Simulation summary

H₆KLuRu in F4̄3m was studied in PET-OMAD-S (machine-learned potential), where its second-order elastic constant C11 equals 106.6 GPa, its second-order elastic constant C12 equals 38.63 GPa and its second-order elastic constant C44 equals -31.92 GPa.
CSi₆Sn in P4̄2m was studied in GGA-PBEsol, where its G_VRH equals 45.12 GPa, its E_Hill equals 117.0 GPa, its second-order elastic constant C11 equals 147.5 GPa, its second-order elastic constant C12 equals 77.28 GPa, its second-order elastic constant C13 equals 70.83 GPa and its second-order elastic constant C33 equals 134.3 GPa.
SnGe4 in Imma (+2.4% biaxial strain in the (100) plane) was studied in HSE, where its N(E) within ~0.2 eV of EF equals 0.032 states/eV per atom, its strain-induced change in total energy equals 12.57 meV atom⁻¹ and its mean in-plane stress (negative in compression) equals 3.125 GPa.
Al₂NbRh₄Ti in Pmm2 (in the TiNbCo₄Al₂ lattice) was studied in HSE, where its calculated band gap equals 0.00 eV.
Within r²SCAN+D3(BJ)-ATM, barium stannate (BaSnO₃) in R3̄ is found to have a lowest optical phonon frequency at Γ (imaginary shown as negative) of 103.6 cm-1, a mean high-frequency relative permittivity of 3.755, a static refractive index n(0) averaged over directions of 1.938 and an optical birefringence (extraordinary minus ordinary) of -0.063. Measurements on BaSnO3 (cubic perovskite, Pm-3m) find an electronic permittivity of 3.39 (single crystal) and a refractive index of 1.92 (single crystal, at 1800 nm).
Within MS2, ordered Ge₀.₂₅Sn₀.₆₂₅Si₀.₁₂₅ in Cmm2 is found to have a N(E) within ~0.2 eV of EF of 0.081 states/eV per atom.
Within RPA@r²SCAN, BFTe in P3m1 is found to have an enthalpy of formation of -1.09 eV per atom.
LuO₂ in Immm was studied in r²SCAN, where its calculated band gap equals 3.47 eV.
Within GGA-PBEsol, In3Ga3P4Sb2 in P3m1 (remark: without LO-TO splitting) is found to have an ω_max(Γ) of 354 cm-1.
CaCrMnP₂ in I4̄m2 was studied in LDA, where its magnetic moment equals 0.53 μB per atom.
Within LDA, CdI2-type zirconium ditelluride (uniaxial strain ε = +2% along [112̄0]) (remark: without LO-TO splitting) is found to have an ω_max(Γ) of 220 cm-1.
Within PET-OMat-S (machine-learned potential), ordered Mg₀.₅Hg₀.₂₅Zn₀.₂₅Te₀.₅Se₀.₅ in Pmm2 is found to have a G_VRH of 15.57 GPa, an E_Hill of 41.32 GPa, a largest normal-mode wavenumber at the simulation cell's Brillouin-zone center of 262.3 cm-1, a mixing enthalpy with respect to Pmm2 Mg₂HgZnTe₄ and Pmm2 Mg₂HgZnSe₄ of 15.12 meV atom⁻¹, a Poisson's ratio (Voigt–Reuss–Hill average) of 0.327 and a longitudinal wave velocity of the polycrystalline aggregate of 3.479 km/s.